First-principles data

Fe13Ir3 (space group Pm-3m)
functional: r2SCAN
calculated band gap: 0.00 eV

YMnW2O8 (space group P-1)
functional: r²SCAN+U
mass density: 7.29 g cm⁻³
energy above the convex hull of competing phases: 31 meV/atom

AgZnInSe3 (space group Cm)
functional: r2SCAN
formation enthalpy: -0.62 eV atom⁻¹

SrMgAsO4F (space group C2/c), temperature: 300
functional: Boltzmann equation in PET-MAD, on a structure that the potential relaxed and DFT didn't
average lattice thermal conductivity at room temperature from the Boltzmann transport equation with a machine-learned potential: 2.90 W m-1 K-1
phonon thermal conductivity in the direction of highest conductivity at room temperature from Boltzmann transport calculations with an ML potential: 3.29 W m-1 K-1
Boltzmann-transport lattice thermal conductivity κl along the poorest-conducting direction at room temperature from a machine-learned force field: 2.60 W m-1 K-1
MLIP-based Boltzmann-transport lattice thermal conductivity anisotropy (highest/lowest direction) at room temperature: 1.27
isotopically pure mean κL at room temperature (MLIP, BTE): 2.92 W m-1 K-1
mean ratio of phonon linewidth to phonon frequency at room temperature from the Boltzmann equation with MLIP force constants: 2.90 %

chalcopyrite BeSiAs2 (space group I-42d)
functional: r2SCAN
lattice thermal conductivity along the most conductive direction at room temperature (BTE, r2SCAN): 124.73 W m-1 K-1
lattice thermal conductivity enhancement on isotopic purification at room temperature (r2SCAN): 0.97 %

InGaTe (space group P3m1)
functional: the Boltzmann equation for a metal (r²SCAN, scaled by Ziman's formula, with PBEsol's spin-orbit correction)
r2SCAN Ziman electron-phonon resistivity at 77 K, SOC-corrected where applicable: 6.64 μΩ cm

BaPd2Sn (space group Pnma)
functional: r²SCAN+rVV10
formation enthalpy: -0.73 eV atom⁻¹

Nb2Ru3Cd (space group P-3m1)
functional: r2SCAN
bulk elastic modulus: 226 GPa

YRh5 (10-12) surface (space group P6/mmm)
functional: r2SCAN
surface energy σ: 2.09 J/m²

SrFeTeO6 (space group C2)
functional: r2SCAN
net magnetization: 0.00 μB per atom

TlLaF4 (space group P4/mmm)
functional: strained cells' levels (r²SCAN, without spin-orbit coupling)
deformation potential constant E1 for electrons: 3.4 eV

Ta5Mo4Fe (space group R-3m), wavelength: 633, thickness: 10
functional: r2SCAN
smallest principal plasma frequency ħω_p: 4.72 eV
ratio of the second-largest to the largest principal plasma energy: 0.94
power reflection coefficient at 633 nm: 58 %
plasmonic FOM (−Re ε/Im ε) at 633 nm: 0.14
CIE L*: 79
redness (a*): 2

Fe2NiB (121) surface (space group I-4)
functional: r2SCAN
surface energy σ: 2.62 J/m²

dolomite-type SrSn(BO3)2 (space group R-3)
functional: r2SCAN
optical permittivity ε_opt: 3.01
min. optical phonon freq. (Γ point): 120 cm-1
highest Γ-point phonon frequency including LO–TO splitting: 1392 cm-1

GeSiTe3 (space group P-31m)
functional: r²SCAN+rVV10, from the Fermi surface
average plasma frequency ωp: 2.73 eV

CuPt-type In0.5Ga0.5P
functional: HSE06+D3
formation enthalpy: -0.36 eV atom⁻¹